Calculated properties

compound, space group, case, functional, remark, specific surface energy [J m-2], measured
NiGa4Al5, P4/mmm, "(110) surface, no spin", DFT (r2SCAN), -, 0.87, -
La12Sc7Ga12SbO48, R-3, (01-12)-oriented surface, DFT (r2SCAN), -, 1.42, -
lithium sulfide Li2S, P63/mmc, (11-26)-oriented surface, r2SCAN+rVV10, -, 0.12, -
W-Mo compound W3Mo, Pm-3n, (321)-oriented surface, r2SCAN+rVV10, -, 4.01, -
hafnium telluride HfTe, P-6m2, (21-31)-oriented surface, DFT (r2SCAN), -, 0.87, -
PdSn4, Ccce, (010) surface, DFT (r2SCAN), -, 0.42, -
lanthanum tungsten oxide La2W2O9, I213, (110)-oriented surface, DFT (r2SCAN), -, 0.66, -
cesium tin chloride Cs2SnCl4, I4/mmm, (001)-oriented surface, r2SCAN+rVV10, -, 0.15, -
calcium gallium oxide CaGa2O4, P212121, (010)-oriented surface, DFT (PBEsol), -, 0.99, -
zirconium tungsten nitride Zr3W4N12, P4/nbm, (221)-oriented surface, DFT (r2SCAN), -, 1.28, -
Hf2ON2, P-3c1, (01-11)-oriented surface, DFT (r2SCAN), -, 1.86, -
beryllium iodide BeI2, I41/acd, (102)-oriented surface, r2SCAN+rVV10, -, 0.24, -
NiNb2O6, Pbcn, (310) surface, r2SCAN+U, -, 1.12, -
Ag3SnGe3SiP6, I222, (011) surface, r2SCAN+rVV10, may be polar, 1.05, -
CsBr2Cl5, P-1, (01-1)-oriented surface, r2SCAN+rVV10, -, 0.16, -
4H-Ge, -, (11-21)-oriented surface, DFT (r2SCAN), -, 1.15, Ge (Fd-3m): surface energy = 1.06 J/m² ({111} implied)
Si27As4, I-43m, (100)-oriented surface, DFT (r2SCAN), -, 1.37, -
Ti4SiC3, R-3m, (01-18)-oriented surface, DFT (r2SCAN), -, 1.97, -
hafnium oxide Hf2O3, P-4m2, (101)-oriented surface, DFT (r2SCAN), -, 1.61, -
tetragonal AgInS2, -, (101)-oriented surface, r2SCAN+rVV10, -, 0.55, -
Sc-Zr-Au compound Sc4ZrAu5, P4/m, (120)-oriented surface, DFT (r2SCAN), -, 1.43, -
magnesium mercury sulfide MgHgS2, P-4m2, (001)-oriented surface, DFT (r2SCAN), may be polar, 1.57, -
Ca3Lu2Ta2Mo3O20, C2/c, (010)-oriented surface, DFT (r2SCAN), -, 0.52, -
Ag-Zn-In compound Ag3Zn3In, I4mm, (105)-oriented surface, DFT (r2SCAN), perhaps lowered by a distortion, 0.78, -
LuBO3, Cmcm, (310)-oriented surface, DFT (r2SCAN), -, 0.95, -
lead platinum telluride PbPt2Te3, P-3m1, (0001)-oriented surface, r2SCAN+rVV10, -, 0.37, -
Sc-Zr-Ru compound ScZrRu2, Fm-3m, (331)-oriented surface, DFT (r2SCAN), -, 2.46, -
cobalt nickel silicide CoNiSi4, I41/amd, "(111)-oriented surface, spin polarisation off", DFT (r2SCAN), -, 1.70, -
Ag2BiZn2GaTe2O12, I41/acd, (211)-oriented surface, DFT (r2SCAN), may be polar, 1.06, -
BiPd3Te2, P63/mmc, (10-10) surface, r2SCAN+rVV10, -, 0.77, -
potassium sodium aluminum antimonide KNaAl2Sb8, P21/m, (001)-oriented surface, r2SCAN+rVV10, -, 0.46, -
Sr3LaTiNb3O12, R-3m, (10-11) surface, DFT (r2SCAN), -, 1.37, -